Simulation summary

RPBE run on hcp Li in P63/mmc, (0001) surface, 10.2 Å film finished: work function = 2.71 eV [expt.: Li (Im-3m): work function 2.93 eV (polycrystal, field emission)]
PET-MAD-S 1.6 (machine-learned potential) run on Zr3CN in R3c finished: formation energy = -1.27 eV/atom